Computed values

## monoclinic HfO₂ (P2₁/c), nitrogen–vacancy complex (N_O–Vac_O), O sites: CN = 4 to Hf, d_avg = 2.20 Å, and CN = 3 to Hf, d_avg = 2.08 Å, M = 0 μB (q = +1), 1 μB (q = 0)
HSE results
remark: the host also self-traps holes; such values missed their lab check
emission FWHM at 0 K for hole capture in charge state 0: 0.51 eV

## HfZrO₄ (Pc), nitrogen interstitial defect (Nᵢ), net magnetization 0 μB (q = +5), 1 μB (q = +4), metastable geometry for q = +5
DD-r²SCAN results
remark: a lower electronic state was found; one charge is never the lowest (negative U); an unsure charge correction; a lower structure may be missing; such values missed their lab check
emission bandwidth at 0 K for electron capture by a center of charge +5: 0.51 eV

## c-Si, tin–fluorine complex (Sn_Si–Fᵢ), net magnetization 1 μB (q = 0), 0 μB (q = -1), metastable geometry for q = 0
HISS results
remark: one charge is never the lowest (negative U); such values missed their lab check
emission bandwidth at 0 K for electron capture by a center of charge 0: 0.19 eV

## diamond (C), germanium–hydrogen complex (Ge_C–Hᵢ), net magnetization 1 μB (q = 0), 0 μB (q = -1), metastable geometry for q = 0
HISS results
remark: the pair isn't bound at some charges; such values missed their lab check
emission bandwidth at 0 K for electron capture by a center of charge 0: 0.30 eV
emission FWHM at 0 K for hole capture in charge state -1: 0.26 eV